Simulation summary

Ag4TeS7 (P1) by PBEsol+D3(BJ) (remark: doubtful: it includes the strain energy of another functional's geometry) -> heat of formation -0.06 eV per atom